| Formula | Space group | System | Theory | Remark | Result | experiment |
|---|---|---|---|---|---|---|
| hcp Cu | P63/mmc | (0001) surface | r2SCAN+rVV10 | - | E_vac − E_F 5.0 eV | Cu (fcc, Fm-3m): work function 4.4 eV (polycrystal) |
| Al₂₀V₂U | Fd3̄m | - | DFT-r2SCAN | - | formation energy per atom -0.2 eV per atom | - |
| MnMgSi₂O₆ | C2/c | - | r2SCAN+U | - | calculated min. direct gap 3.63 eV | - |
| L1₁-ordered CuPt | - | (011̄2) surface plane | RPBE | - | RPBE ΔE_ads(*H) -0.48 eV; RPBE E_ad(OOH) 3.88 eV; relative adsorption energy E_ad(H) − E_ad(OOH) at the RPBE level -4.36 eV | - |
| NiCaSi₂ | Cmcm | - | DFT-r2SCAN | - | cell volume per atom 17 A^3/atom | - |
| zircon gadolinium vanadate | - | (100) surface plane | r2SCAN+U | - | IP 7.5 eV | - |
| Ca3ScGaSi3O12 | Ia-3 | - | r2SCAN+U | - | B_0 153 GPa | - |
| Al₄Ag₄Sc₃ | Immm | (100) surface plane | DFT-r2SCAN | - | E_vac − E_F 3.5 eV | - |
| Ce3In4Ge | I4/mcm | (211) surface | DFT-r2SCAN | on (211), N next to Ce, H to Ce and In | r2SCAN NH₃* dissociation barrier 0.80 eV; E_TS(NH₃ dissociation, r²SCAN) -0.202 eV | - |
| Ti4VGa3 | I4/mmm | (114) surface | DFT-r2SCAN | - | E_vac − E_F 4.5 eV | - |
| ZnAgZr | P6₃/mmc | (112̄0) surface plane | DFT-r2SCAN | - | surface energy per unit area 1.6 J m-2 | - |
| Ga₃ZrY | Cmmm | - | DFT-r2SCAN | - | crystallographic density D_x 6.36 g/cc; formation energy with respect to competing phases 151 meV atom⁻¹; cohesive energy 4.27 eV per atom; density of states at the Fermi level 0.40 per eV per atom | - |
| Mg3CdS4 | P-4m2 | - | DFT-HSE06 | - | calculated VBM–CBM gap 3.7 eV | - |
| GaTcSi | P4/nmm | - | DFT-HSE06 | - | calculated min. direct gap 1.39 eV; calculated band gap in the presence of spin-orbit coupling 1.09 eV | - |
| Na2Pb3S4 | C2/m | (31-2) surface | HSE06, as a correction to r2SCAN+rVV10 | - | ionisation energy (IE) of the most stable crystal face calculated with HSE06 4.83 eV; HSE06 electron affinity 2.77 eV | - |
| Ni₅AsSe₂ | I4/mmm | - | r2SCAN+rVV10 | - | cell volume per atom 14 A^3/atom | - |